Computed values

r²SCAN+rVV10 predicts that orthorhombic AlVO₄ (aluminum vanadate) (No. 35) (spin-unpolarized) has a volume per atom of 9.3 Å³ per atom. derived from perturbation theory for the dielectric response (r²SCAN) predicts that BiSBr (Pnma) has a greatest of the three principal refractive indices of 2.94 and an average transverse effective charge of bismuth of 4.98 e. HSE gives Rb2InBrCl2 (Immm) a theoretical band gap of 3.63 eV. HSE gives orthorhombic barium cadmium arsenide Ba₂CdAs₂ (No. 36) a theoretical min. direct gap of 1.02 eV. r²SCAN gives tetragonal intermetallic MgAuGa₄ (No. 140) a volumetric mass density of 7.52 g/cm³, an energy above the lowest-energy combination of other phases of 95 meV atom⁻¹, an E_coh of 2.88 eV/atom and a Fermi-level density of states of 0.30 per eV per atom. linear response in r²SCAN predicts that cubic intermetallic ThPb₃ (No. 221) has an electron-phonon coupling constant λ of 0.97. r²SCAN gives NaCl-type thorium monoselenide a volumetric mass density of 9.84 g/cm³, an E_coh of 5.95 eV/atom and a Fermi-level density of states of 0.72 per eV per atom. As measured, it has a density of 10.2 g/cm³ (NaCl type, X-ray density, X-ray diffraction). r²SCAN predicts that Li2TlSn (Fm-3m) has a net spin moment of 0.00 Bohr magnetons per atom. r²SCAN gives monoclinic actinium magnesium gold oxide Ac₂MgAuO₆ (No. 12) a volume per atom of 13.6 Å³ per atom. r²SCAN gives BiRhS (Pca21) a net spin moment of 0.00 Bohr magnetons per atom. r²SCAN gives orthorhombic GeCl₂ (germanium dichloride) (No. 62) a theoretical band gap of 3.30 eV. r²SCAN+rVV10 gives BaPt (Cmcm) a LSPR quality factor −ε′/ε″ (λ = 1064 nm) of 0.00, a reflectance R at λ = 1064 nm of 44 %, a luminous transmittance in daylight (10 nm film) of 33 % and a variation of reflectance R with polarisation at 1064 nm of 16 points. r²SCAN, of the electrons alone, at long wavelengths predicts that orthorhombic potassium nickel telluride K₂NiTe₂ (No. 71) has a birefringence of 1.212 and a refractive index of 2.600. r²SCAN gives Zr4BN3 (Pm-3m) a volume per atom of 12.6 Å³ per atom. HSE predicts that LiZnO (R-3m) has a theoretical band gap of 1.33 eV. r²SCAN predicts that brannerite-type cadmium metavanadate has an effective mass of electrons of 2.58 mₑ. the Bethe-Salpeter equation (on r²SCAN's bands) predicts that triclinic mercury aluminum fluoride HgAlF₄ (No. 2) has a BSE binding energy of the lowest singlet exciton of 1.556 eV, an energy separation from S1 to the first bright excitonic state of 0.000 meV, a splitting between the lowest singlet and the first non-dark singlet of 0.000 meV, a total oscillator strength f_tot of the first bright exciton of 3.63 per nm³, a f_osc (first bright exciton, optimal polarization) of 10.9 per nm³ and a singlet–triplet exchange splitting of the lowest exciton of 1170.3 meV. r²SCAN gives Li3PdHF2 (P4mm) a net spin moment of 0.00 Bohr magnetons per atom. Boltzmann equation in PET-MAD, on a structure that the potential relaxed and DFT didn't gives orthorhombic potassium barium iodide KBaI₃ (No. 62) (temperature: 300) a fractional contribution of the wave-like channel to κph at room temperature from the BTE using a machine-learning potential (MLP) of 27 %, a relative contribution of four-phonon processes to the scattering of heat-carrying modes at room temperature, from the Boltzmann transport equation with a machine-learned potential of 11 % and a MFP below which phonons contribute 50% of κ_lat at room temperature (ML potential, BTE) of 9.8 nm. r²SCAN+D4 gives monoclinic NbS₂BrCl (No. 8) an electron effective mass in the lightest direction of 0.57 mₑ, a largest principal value of the conduction-band effective mass tensor of 18.3 mₑ, a DOS effective mass of electrons mde of 2.65 mₑ, a vertical energy gap from the conduction band edge to the next band up of 0.42 eV, a smallest vertical gap to the next band up among states near the conduction band edge of 0.28 eV and a smallest principal effective mass of holes of 0.52 mₑ. GGA-PBE predicts that orthorhombic tantalum tungsten nickel silicide Ta₃W₂NiSi₃ (No. 38) has a volumetric mass density of 13.00 g/cm³, an energy above the lowest-energy combination of other phases of 7 meV atom⁻¹, an E_coh of 7.11 eV/atom and a Fermi-level density of states of 0.47 per eV per atom. r²SCAN gives tetragonal Tl(CN)₂ (No. 88) a theoretical band gap of 5.30 eV. r²SCAN+D4 gives orthorhombic SbOBr (antimony oxybromide) (No. 40) a net spin moment of 0.00 Bohr magnetons per atom. r²SCAN gives rhombohedral Ag₆SbAsS₆ (No. 146) a theoretical Kane parameter Ep for the transition across the lowest direct bandgap of 0.14 eV.